Computed values

HSE predicts that Mg1 Na2 S4 Sn1 [I-42m] has a computed band gap of 3.34 eV.